Computed values

Task: estimate the PBEsol result for a single Mo adatom on Cu(111) with Ru in a quarter of its top layer (remark: the added element's arrangement is assumed).
Answer: closest Cu separation at the diffusion saddle point (lowest-barrier hop) 2.25 Å, height h at the TS of the most favorable hop, above the top atom of the clean surface 1.43 Å, q_Bader at the saddle point of the easiest hop 0.53 e and size of the adatom's Hirshfeld spin moment at the activated state of the easiest hop 0.89 μ_B